DFT results

compound	system	functional	remark	Bader charge of the Zr atom [e]	total Bader charge on the ligands [e]	outward shift of the Zr atom [Å]	smallest bond length linking the zirconium atom to the surface [Å]	residual coordination number of the Zr atom to the surface
fluorinated m-ZrO$_{2}$(-111) with 18.0 F/nm²	top Zr atom (originally bonded to 6 F; already out on the surface, 6.4 Å from its lattice site) carrying 2 CF3COO (the surface has 2 F fewer), in a rebuilt form of the surface, 1.33 nm² cell	r²SCAN+rVV10	the surface has many rebuilt forms, and lower ones may exist; the surface is metastable, as it has a lower form	2.84	-1.43	-0.25	2.13	3